## Pt$_{0.375}$Zn$_{0.625}$O [P6$_3$mc], statistically disordered mixed crystal
DFT-r2SCAN results
remark: The cell didn't keep the structure that is given, since its atoms moved up to 1.5 Å from their sites, the atoms of one kind of site moved 0.52 Å together and it was strained by 6%, so its values are those of a distorted form
volume: 12.2 A^3/atom

## monoclinic Sn$_3$F$_8$ [P2$_1$/c], chlorine replacing fluorine, Wyckoff position 4e (0.31, 0.04, 0.14), at the chemical potential limit most favorable to the defect
r2SCAN+rVV10 with HSE06 band edges results
remark: further charges may be stable
formation energy with the Fermi level at midgap: 0.50 eV

## monoclinic Cu$_2$Al$_2$SeS$_3$ [C2], magnesium replacing copper, growth conditions most conducive to defect formation
r2SCAN with HSE06 band edges results
ΔE$_f$(q = +1) with the Fermi energy at the VBM: -0.58 eV
ΔE$_f$(q = 0) with the Fermi energy at the VBM: 2.13 eV
ΔE$_f$(q = -1) with the Fermi energy at the VBM: 4.21 eV

## (1 1 0)-oriented cubic Zn$_4$B$_6$O$_{12}$Te surface [I$\bar{4}$3m], terminated by a half layer of B, with 2 O beneath
DFT-r2SCAN results
E − E$_{VBM}$ of occupied surface states: 0.46 eV
E$_{CBM}$ − E$_{SS}$ (lowest unoccupied surface state): 0.92 eV
mean of the two principal surface stresses (tension positive): 0.4 N/m

## Cd2OSe [I-42d], N on O's site
r2SCAN with HSE06 band edges results
transition level ε(0/−) measured from the VBM: 0.77 eV
transition level ε(0/−) measured down from the CBM: 0.07 eV

## (0 0 1)-oriented monoclinic AgMgNiF$_6$ surface [C2/c], Ag-terminated, with 3 F beneath, from the bulk band edges
DFT-HSE06 results
ionization potential: 7.69 eV

## Mn$_{0.5}$Zn$_{0.5}$V$_2$O$_4$ [I4$_1$/a], statistically disordered mixed crystal
r2SCAN+U results
volume: 10.9 A^3/atom

## Na14LiBa14N6 [Fm-3m], (110) surface, ending in 2 Ba over half a plane of Na and 2 Ba
DFT-r2SCAN results
mean of the two principal surface stresses (tension positive): 0.1 N/m